{"formula": "BaPdZn", "sg": "P63/mmc", "case": "(10-13) surface", "xc": "r2SCAN meta-GGA", "surface formation energy [J m-2]": 0.67}
{"formula": "HgS2SeZn2", "sg": "No. 36", "xc": "r²SCAN+rVV10", "magnetization M [Bohr magnetons per atom]": 0.00}
{"formula": "Bi7Ni8WY8", "sg": "No. 216", "xc": "r2SCAN meta-GGA", "mass per unit volume [g/cc]": 8.73, "formation energy with respect to competing phases [meV per atom]": 176, "atomization energy per atom [eV/atom]": 4.49}
{"formula": "C4HfUZr2", "sg": "No. 160", "xc": "r2SCAN meta-GGA", "largest atomic magnetic moment [μ_B]": 1.00, "magnetic polarization J [T]": 0.00, "abs((N_↑ − N_↓)/(N_↑ + N_↓)) at E_F [%]": 0.00, "lowest energy among non-FM spin configurations, referenced to FM [meV per magnetic atom]": -6}